First-principles data

## YNiAl2 [Cmcm]
r²SCAN results
ΔE<sub>f</sub>: -0.7 eV atom⁻¹